First-principles data

Formula  Space group  Functional  Elongation of the equilibrium shape  Flatness of the equilibrium shape  Share of the equilibrium shape on its main form of face [%]  Mean surface energy of the equilibrium shape [J/m²]  Formation energy of a 5 nm particle [eV per atom]  Sphericity of the equilibrium shape
Zr3Ti2Si3  P63/mcm  DFT-r2SCAN  1  1.09  33  2.129  -0.604  0.97